Simulation summary

## InGaZnO₄ (amorphous), O atom (bonded to 1 In, 1 Ga and 1 Zn; 2.23 Å from the defect) at an O vacancy holding one H (charge -1; as H on metal; the missing O was bonded to 1 In, 1 Ga and 1 Zn; nearest metals Ga at 1.4 Å, In at 1.7 Å, Zn at 2.2 Å, Zn at 3.3 Å and In at 3.5 Å)
DFT-r2SCAN results
remark: such values missed their lab check; a learned potential made the glass; metals trap two of the electrons, and in HSE06 such forms are almost never as stable as charge +1
¹⁷O NMR quadrupolar coupling parameter C_Q: 5.56 MHz
asymmetry parameter of the nuclear quadrupole interaction: 0.72